With hybrid DFT (HSE06), we obtain for InAl6P2As5 (Imm2) a calculated band gap of 1.99 eV. With r2SCAN+rVV10, we obtain for Ni2LaCaSi4 (Amm2) a formation energy of -0.73 eV per atom.